First-principles data

formula; symmetry; functional; result
Cs4PbO4; P2_1/c; r2SCAN+rVV10; "effective electron mass at 2° to the ab-plane normal 0.53 m_e; me* along b 0.54 m_e; electron mass 2° off the a-axis 0.58 m_e"
VOF3; Cm; r2SCAN+rVV10; electron effective mass at 5° from [101] 27 m_e
Ra3SrBi2O9; P-3m1; DFT (r2SCAN); "me* (∥ ab) 0.23 m_e; electron effective mass along the c axis 0.29 m_e"
C12H8ClFN4O7; P-1; r2SCAN+rVV10; effective mass of electrons along the crystallographic a axis 5.0 m_e
Zn2GeO4; R-3; DFT (r2SCAN); "me* (∥ ab) 0.32 m_e; electron effective mass along the c axis 0.30 m_e"
Cs2HoTmSe4; P2/m; r2SCAN+rVV10; "me* along b 0.41 m_e; electron mass 3° off the a-axis 0.42 m_e; effective electron mass at 3° to the ab-plane normal 0.54 m_e"
BaCeAgSe3; Cmcm; r2SCAN+rVV10; "effective mass of electrons along the crystallographic a axis 0.93 m_e; me* along b 1.2 m_e; electron effective mass along the c axis 2.1 m_e"
Ho2CrS4; Pca21; DFT (r2SCAN); "me* along b 0.34 m_e; effective mass of electrons along the crystallographic a axis 1.1 m_e; electron effective mass along the c axis 1.2 m_e"